First-principles data

Compound & Symmetry & Case & Method & Remark & Result \\
\hline
hcp Fe & P63/mmc & (0001) surface, 15.4 Å film & GGA-PBEsol & doubtful & mean nearest-neighbour distance 2.350 Å; film thickness measured between the outermost atomic centers 13.33 Å; shortest interatomic distance 2.324 Å \\
cubic SrB6(110) & Pm-3m, cubic & thickness t = 14.8 Å & r²SCAN & - & mean nearest-neighbour distance 1.881 Å; film thickness measured between the outermost atomic centers 13.55 Å; shortest interatomic distance 1.610 Å \\
AlN(11-20) & - & thickness t = 9.4 Å & GGA-PBEsol & - & mean nearest-neighbour distance 1.844 Å; film thickness measured between the outermost atomic centers 7.776 Å; shortest interatomic distance 1.792 Å \\
PbCl2-type BaCl2(001) & - & thickness t = 14.0 Å & r²SCAN & - & mean nearest-neighbour distance 3.077 Å; film thickness measured between the outermost atomic centers 12.67 Å; shortest interatomic distance 3.036 Å \\
InGaAlN3 & P21 & (001) surface, 14.7 Å film & GGA-PBEsol & - & mean nearest-neighbour distance 1.917 Å; film thickness measured between the outermost atomic centers 13.38 Å; shortest interatomic distance 1.791 Å \\
AgCu3O2 & R-3m & (0001) surface, 9.4 Å film & GGA-PBE & - & mean nearest-neighbour distance 1.926 Å; film thickness measured between the outermost atomic centers 8.114 Å; shortest interatomic distance 1.826 Å \\
monoclinic Hf2S3O(001) & P2_1, monoclinic & thickness t = 6.6 Å & GGA-PBE & - & mean nearest-neighbour distance 2.212 Å; film thickness measured between the outermost atomic centers 5.715 Å; shortest interatomic distance 1.996 Å \\
S-phase MgCuAl2(001) & - & thickness t = 7.0 Å & GGA-PBEsol & - & mean nearest-neighbour distance 2.476 Å; film thickness measured between the outermost atomic centers 6.036 Å; shortest interatomic distance 2.409 Å \\
B33 ZrNi(001) & - & thickness t = 10.2 Å & GGA-PBE & - & mean nearest-neighbour distance 2.592 Å; film thickness measured between the outermost atomic centers 7.994 Å; shortest interatomic distance 2.565 Å \\
AlGa2As3 & Cmc21 & (010) surface, 6.9 Å film & r²SCAN & - & mean nearest-neighbour distance 2.401 Å; film thickness measured between the outermost atomic centers 5.154 Å; shortest interatomic distance 2.357 Å \\
Cr & - & (001) film, ≈10 Å thick, Cr → Mn substitution at the outermost Cr sites & GGA-PBEsol & doubtful & mean nearest-neighbour distance 2.438 Å; separation of the outermost nuclei along the surface normal 8.496 Å; distance from a substituted site to the nearest host atom in the film 2.438 Å \\
tetragonal SnSi(100) & I-4m2, tetragonal & thickness t = 8.0 Å & GGA-PBE & - & mean nearest-neighbour distance 2.746 Å; film thickness measured between the outermost atomic centers 5.575 Å; shortest interatomic distance 2.719 Å \\
tetragonal SrTiO3(100) & - & thickness t = 11.0 Å & GGA-PBEsol & - & mean nearest-neighbour distance 1.985 Å; film thickness measured between the outermost atomic centers 10.26 Å; shortest interatomic distance 1.754 Å \\
rhombohedral HfTiC(11-20) & R3m, rhombohedral & thickness t = 4.8 Å & GGA-PBEsol & - & mean nearest-neighbour distance 2.074 Å; film thickness measured between the outermost atomic centers 3.143 Å; shortest interatomic distance 2.005 Å \\
orthorhombic Pb2TeSe(110) & Pmc2_1, orthorhombic & thickness t = 9.6 Å & GGA-PBEsol & - & mean nearest-neighbour distance 2.971 Å; film thickness measured between the outermost atomic centers 6.420 Å; shortest interatomic distance 2.860 Å \\
Ca2PbO4 & Pbam & (010) surface, 19.8 Å film & GGA-PBE & - & mean nearest-neighbour distance 2.236 Å; film thickness measured between the outermost atomic centers 18.63 Å; shortest interatomic distance 2.147 Å \\